Computed values

* Rh_3 on W(110)-(2×1)-O (0.5 ML, threefold hollow sites), lowest-energy configuration found, surface reaction allowed: PBEsol (remark: the same calculation in r2SCAN+rVV10 missed its lab check; it reacts with the surface, and a lower structure may well be missing) energy gain per atom on clustering of isolated adatoms (positive if clustering is favorable) 0.27 eV
* perovskite superlattice with BaTiO3 and BaZrO3 layered parallel to the (001) plane, 1/1 layers, free-standing relaxed cell, Amm2 space group: r²SCAN+rVV10 (remark: not checked against measurements) maximum atomic displacement of O relative to its ideal position 0.10 Å
* alpha-molybdenum(IV) telluride, Ru interstitial (Ru_i): HSE06 (remark: a lower state may be missing; less sure for a partly filled d or f shell; this method missed its lab check) (0/+) level relative to the valence band maximum 0.37 eV, (0/+) level's depth below the conduction band minimum 0.84 eV, (-/0) level relative to the valence band maximum 0.80 eV, (-/0) level's depth below the conduction band minimum 0.41 eV
* V_O defect in amorphous In-Mg oxide, In/Mg = 5/1, average over sites: HISS (remark: a learned potential made the glass; not checked against measurements) minimum one-hop energy barrier for vacancy migration, charge +2 0.66 eV